DFT results

Crystal & Case & Method & Remark & IR intensity per cell from the dynamic dipole normal to the surface [km/mol] \\
\hline
amorphous SiO2 with 4.1 OH per nm² & band of the rock of CH3 bonded to Si (mixed with the antisymmetric Si-C stretch of CH3 bonded to Si; the lower in wavenumber of 2 such; one mode per cell) at the reacting site after the step O-H* + SiMe3(OEt) → O-SiMe2(OEt)* + CH4, 1.5 nm² cell & r2SCAN+rVV10 & not checked against measurements; one small patch, and a learned potential made the glass; the product may have lower forms & 0.9 \\